Within DFT (r2SCAN), MgPd3B (Cm) is found to have a dNN(Pd–B) of 2.05 Å and a dNN(Mg–Pd) of 2.61 Å.

Within DFT (r2SCAN), Y2NS (#166) is found to have an yttrium electric field gradient (Vzz) of 0.65 ×10²¹ V/m², an electric field gradient asymmetry η at the yttrium nucleus of 0.00, a nitrogen electric field gradient (Vzz) of 0.05 ×10²¹ V/m², an electric field gradient asymmetry η at the nitrogen nucleus of 0.00, a magnitude of CQ(N) of 0.023 MHz and a N NQR frequency ν_NQR (highest line) of 0.017 MHz.

Within DFT (r2SCAN), Mg8PdSi2 (#12) is found to have a mean atoms-in-molecules (AIM) basin volume for Mg of 8.1 Å3, a mean atoms-in-molecules (AIM) basin volume for Pd of 56.1 Å3 and a mean atoms-in-molecules (AIM) basin volume for Si of 46.7 Å3.

Hf2Pd9Bi (P4/mmm) was studied in DFT (r2SCAN), where its Bi 6p orbital occupancy per atom equals 3.1 and its Bi 6p-band center vs. EF (occupied states) equals -4.41 eV.

LaFe6Sn6 (#191) was studied in DFT (r2SCAN), where its La 5d orbital occupancy per atom equals 2.8, its La 5d-band center vs. EF (occupied states) equals -2.98 eV, its La 4f orbital occupancy per atom equals 0.2, its La 4f-band center vs. EF (occupied states) equals -2.09 eV, its Fe 3d orbital occupancy per atom equals 6.7 and its Fe 3d-band center vs. EF (occupied states) equals -2.89 eV.

Within DFT (r2SCAN), Pd3Pt3In2 (#47) is found to have an ε′(633 nm) of -10 and an ε″(633 nm) of 29.

Sr6ZnAl (#139) was studied in DFT (r2SCAN), where its shear modulus of elasticity equals 12.3 GPa, its tensile modulus equals 30.0 GPa, its Poisson's ratio σ equals 0.22, its theoretical density equals 3.01 g/cm^3, its incompressibility K equals 17.6 GPa and its universal anisotropy index (5G_V/GR + KV/KR − 6) equals 0.22.

Na2YPaTe4 (P2/m) was studied in r2SCAN+rVV10, where its Y 4d PDOS at EF (states/eV/Y atom) equals 0.38, its Pa 6d PDOS at EF (states/eV/Pa atom) equals 0.32, its Pa 5f PDOS at EF (states/eV/Pa atom) equals 1.05, its Te 5s PDOS at EF (states/eV/Te atom) equals 0.002 and its Te 5p PDOS at EF (states/eV/Te atom) equals 0.041.

Within r2SCAN shifted to the HSE06 gap with spin–orbit coupling, Cs2UO2Br4 (P21/c) is found to have an absorption threshold for vertical transitions at α = 1 μm⁻¹ of 3.25 eV, a calculated energy difference ΔE (absorption onset minus band gap) of 0.00 eV, an absorption threshold for vertical transitions at α = 10 μm⁻¹ of 3.67 eV, an absorption coefficient at 589 nm from direct transitions of 0.00 per μm and an ideal solar cell efficiency η (thickness L = 0.5 μm, direct absorption) of 2.5 %.

YFeSb2 (#129) was studied in DFT (r2SCAN), where its formation energy from the elements equals -0.59 eV atom⁻¹.

Within DFT (r2SCAN), PbRe2O6 (#166) is found to have an O 2p orbital occupancy per atom of 4.9 and an O 2p-band center vs. EF (occupied states) of -5.52 eV.

BaCuAlP2 (Cmme) was studied in DFT (r2SCAN), where its energy separation ΔE to the next valence band equals 0.31 eV.

NaGaHfCl6 (#163) was studied in hybrid DFT (HSE06), where its calculated bandgap equals 3.60 eV.

Within hybrid DFT (HSE06), CsGaAsH (P3m1) is found to have a calculated Eg^dir of 1.74 eV and a bandgap calculated with spin–orbit coupling (SOC) of 1.64 eV.

Within DFT (r2SCAN), TaPd7Pt4 (#2) is found to have an average Bader charge of Ta of 1.78 e, an average Bader charge of Pd of -0.07 e and an average Bader charge of Pt of -0.31 e.

Within r2SCAN+U, neptunium trioxide (#140) is found to have a net spin moment of 0.00 μB/atom.

C8H20Cu3N2O14P4 (#2) was studied in r2SCAN+rVV10, where its dNN(H–O) equals 0.99 Å, its dNN(N–H) equals 1.04 Å, its dNN(H–C) equals 1.09 Å, its dNN(C–O) equals 1.44 Å, its dNN(P–O) equals 1.52 Å and its dNN(Cu–O) equals 1.91 Å.

Cu3MnSe4 (P-43m) was studied in DFT (r2SCAN), where its unscreened plasma frequency equals 1.74 eV, its rms Fermi velocity ⟨v_F²⟩^(1/2) equals 2.13 ×10⁵ m/s, its ρ·λ equals 38.8 ×10⁻¹⁶ Ω m² and its spin polarization P of the electric current equals 100 %.

CeScNi2Ge2 (P-3m1) was studied in DFT (r2SCAN), where its volume equals 17.6 Å3/atom.

La2Ni4BiSb3 (#115) was studied in DFT (r2SCAN), where its average interband ε₂ between 800 and 2500 nm equals 30.

Within r2SCAN+rVV10, KNaSc2Cl8 (#10) is found to have a formation energy from the elements of -2.38 eV atom⁻¹.

Within r2SCAN+rVV10, BaSn5Te6 (#12) is found to have an energy separation ΔE to the next valence band of 0.22 eV.

Within r2SCAN+rVV10, cubic perovskite CsHgCl3 is found to have an optical reflectivity R at 450 nm of 15 %, an optical reflectivity R at 550 nm of 14 %, an optical reflectivity R at 633 nm of 14 % and an optical reflectivity R at 650 nm of 14 %.

Within r2SCAN+rVV10, Cs3Mg2PuBr9 (#164) is found to have a formation energy from the elements of -1.88 eV atom⁻¹.